First-principles data

According to r2SCAN, amorphous Mo<sub>72</sub>W<sub>16</sub>Si<sub>12</sub> (remark: a learned potential made the glass) has a density ρ of 10.766 g/cm^3, a mean coordination number ⟨r⟩ of 12.747, a mean bond length of 2.856 Å and a formation energy of 0.198 eV atom⁻¹.
According to r2SCAN+rVV10, amorphous Si<sub>0.56</sub>B<sub>0.29</sub>Al<sub>0.15</sub>O<sub>1.08</sub>N<sub>0.46</sub> (remark: a learned potential made the glass; the cells have voids) has a constant-volume specific heat (harmonic approximation, 500 K) of 1.03 J g⁻¹ K⁻¹ and a constant-volume specific heat (harmonic approximation, 600 K) of 1.11 J g⁻¹ K⁻¹.